Cu2ZnSiTe2Se2 [P1] / DFT-PBEsol / excess enthalpy over a mechanical mixture of P1 Cu2ZnSiTe4 and P1 Cu2ZnSiSe4 12.01 meV per atom
ordered Cu2ZnSiTe3.5Se0.5 [P1] / DFT (r2SCAN) / excess enthalpy over a mechanical mixture of P1 Cu2ZnSiTe4 and P1 Cu2ZnSiSe4 9.475 meV per atom